Simulation summary

Within r²SCAN, the (001) surface of Ni5IrTe4 (space group Pm) (no spin) is found to have a surface energy of 0.30 J/m2.
Within r²SCAN, a (0 0 1)-oriented Pt2Ta8C7 surface (space group P4/mmm) is found to have a surface energy of 1.16 J/m2.
a (0 0 1)-oriented Hf2Si3As surface (space group Amm2) was studied in r²SCAN, where its surface energy equals 0.63 J/m2.
The (011) surface of NaAgGa2O4 (space group Pc) was studied in r²SCAN (remark: may be polar), where its surface energy equals 1.12 J/m2.
Within r²SCAN, the (120) surface of ScTiO3 (space group Pnma) is found to have a surface energy of 1.45 J/m2.
Within r²SCAN, a (10-11)-oriented Ir3Al3Bi4La2O18 surface (space group P-3) (remark: perhaps lowered by a distortion) is found to have a surface energy of 1.27 J/m2.
Within r²SCAN, a (0 2 1)-oriented Sn6TiGa16NiO40 surface (space group P1) (no spin) (remark: may be polar) is found to have a surface energy of 1.11 J/m2.
a (1 1 1)-oriented Ca4Al6O14 surface (space group Fmm2) was studied in r²SCAN (remark: perhaps lowered by a distortion), where its surface energy equals 1.46 J/m2.
Within r2SCAN+rVV10, a (0 2 1)-oriented CrRb3Se4 surface (space group Pnma) is found to have a surface energy of 0.34 J/m2.
a (1 1 0)-oriented Ga6CdMg16PbAg8S32 surface (space group P1) was studied in r²SCAN (remark: may be polar), where its surface energy equals 0.52 J/m2.
a (10-11)-oriented Al2Fe3MnWV surface (space group R3m) (no spin) was studied in r²SCAN, where its surface energy equals 3.73 J/m2.
a (0 1 0)-oriented GaZnGeN3 surface (space group Cc) was studied in r2SCAN+rVV10, where its surface energy equals 1.97 J/m2.